Simulation summary

Compound & Space group & System & Method & Remark & min. optical phonon freq. at Γ (imag. as negative) [cm⁻¹] \\
\hline
B1 In1 P2 & P3m1 & - & MACE-MPA-0 (machine-learned potential) & - & 87.06 \\
SnSiO4 & Cmmm & -1% biaxial strain in the (010) plane & SevenNet-l3i5 (machine-learned potential) & - & 125.0 \\
Bi2 Ga2 In1 P1 & I$\bar{4}$m2 & - & MACE-MPA-0 (machine-learned potential) & doubtful: it relaxed to a cell whose proportions differ from the given one's by over 8% & 25.34 \\
rutile SnO$_2$ & - & [100]–[001] shear strain: +3.6% & PET-MAD-S 1.6 (machine-learned potential) & - & 114.9 \\